## Ag3Ge5P6 [I-43m]
DFT-HSE06 results
calculated minimum direct energy gap: 0.95 eV
experiment: band gap = 0.76 eV (single crystal, p-type)

## Pb6SiO8 [P31c]
DFT-HSE06 results
calculated minimum direct energy gap: 3.59 eV

## Cs2PbSi [P-42c]
DFT-HSE06 results
calculated minimum direct energy gap: 1.34 eV
calculated band gap including spin-orbit coupling: 1.19 eV
density ρ: 4.51 g/cm^3
energy relative to the most stable decomposition products: 13 meV per atom

## Co4Mn5O10 [Cc]
r²SCAN+U results
calculated minimum direct energy gap: 1.16 eV

## Cs2LuGaO4 [P1]
r²SCANh results
calculated minimum direct energy gap: 3.69 eV
density ρ: 5.55 g/cm^3
energy relative to the most stable decomposition products: 39 meV per atom

## SiS2F12 [R-3]
DFT-HSE06 results
calculated minimum direct energy gap: 7.15 eV

## Ba2AlNbO6 [Fm-3m]
DFT-HSE06 results
calculated minimum direct energy gap: 4.60 eV
calculated band gap including spin-orbit coupling: 4.57 eV
density ρ: 6.48 g/cm^3
energy relative to the most stable decomposition products: 29 meV per atom

## Tl2ZnSnTe4 [I-42m]
DFT-HSE06 results
calculated minimum direct energy gap: 0.85 eV
calculated band gap including spin-orbit coupling: 0.68 eV